First-principles data

According to DD-PBE0 on HSE06 geometries, Ga-site Cr in zinc-blende GaAs (charge 0, spin 3/2, about C3v symmetry, nucleus: Ga with 4 As at 2.44 to 2.45 Å, 4.1 Å from the atom with the most spin, mean of 3 alike) (remark: the isotropic part lacks core polarization) has an isotropic hyperfine parameter a(⁶⁹Ga) of 48.3 MHz and a Ga-69 dipolar hyperfine constant A_dip (A∥ = A_iso + 2A_dip) of 1.54 MHz. According to HSE06, the complex formed by O-site C and O-site C in monoclinic Ga₂O₃ (charge +1, spin 1/2, on the O site with 3 Ga at a mean 1.91 Å and the O site with 3 Ga at a mean 1.91 Å, about Ci symmetry, nucleus: Ga with 5 O at 1.94 to 2.11 Å and 1 C at 2.13 Å, 2.13 Å from the atom with the most spin, mean of 2 alike) (remark: the isotropic part lacks core polarization) has an isotropic hyperfine parameter a(⁶⁹Ga) of 595 MHz and a Ga-69 dipolar hyperfine constant A_dip (A∥ = A_iso + 2A_dip) of 25.4 MHz. At the PBEsol on HSE06 geometries level, K on Ga's site in wurtzite GaN in P63mc (charge -1, spin 1/2, about Cs symmetry, nucleus: Ga with 4 N at 1.94 to 1.95 Å, 3.27 Å from the atom with the most spin) (remark: the isotropic part lacks core polarization) shows an isotropic hyperfine parameter a(⁶⁹Ga) of -6.72 MHz and a Ga-69 dipolar hyperfine constant A_dip (A∥ = A_iso + 2A_dip) of 0.45 MHz. According to r2SCAN on HSE06 geometries, the complex formed by Ga-site Cd and H in an interstitial position in cubic GaP (charge -1, spin 1/2, about C3v symmetry, nucleus: Ga with 4 P at 2.34 to 2.36 Å, 4.89 Å from the atom with the most spin, mean of 3 alike) (remark: this charge is never the stable one; the isotropic part lacks core polarization; in a test radical the isotropic part was over 25% off the all-electron value) has an isotropic hyperfine parameter a(⁶⁹Ga) of 37.5 MHz and a Ga-69 dipolar hyperfine constant A_dip (A∥ = A_iso + 2A_dip) of 1.07 MHz.